Computed values

## TaHf2S2Se4 (space group Cm)
rVV10 results
formation energy: -1.20 eV per atom

## Hf6Bi2As (space group P-62m)
r²SCAN+SOC results
formation energy: -0.37 eV per atom

## Ga2Se3 (space group R-3)
PBEsol results
formation energy: -0.39 eV per atom
experiment: Ga2Se3 (phase not stated): formation enthalpy = -406 kJ/mol, or -0.841 eV/atom (298 K, emf cell)

## SnReSe4 (space group P2/m)
rev-vdW-DF2 results
formation energy: -0.18 eV per atom

## Pt2Ag3 (space group I4/mmm)
PBEsol results
formation energy: 0.03 eV per atom

## Mg2ZrNi4Ge (space group P4/mmm)
r2SCAN results
formation energy: -0.21 eV per atom

## SrK6F8 (space group R-3)
LAK results
remark: doubtful: it includes the strain energy of another functional's geometry
formation energy: -3.17 eV per atom

## Ba2Pd4As3Sb (space group P-4m2)
r²SCAN+SOC results
formation energy: -0.82 eV per atom